We ran DFT (r2SCAN) on CsK2AuO2 in Pnma and found that its per-atom electron population of the occupied Cs(5p) states is 5.9, its mean energy of the filled cesium 5p states measured from the valence band edge is -9.04 eV, its per-atom electron population of the occupied K(3p) states is 5.9, its mean energy of the filled potassium 3p states measured from the valence band edge is -13.51 eV, its per-atom electron population of the occupied Au(5d) states is 9.4 and its mean energy of the filled gold 5d states measured from the valence band edge is -3.35 eV. We ran DFT (r2SCAN) on Y2Ir2Zn15 in R-3m and found that its atomic volume is 15 A^3/atom.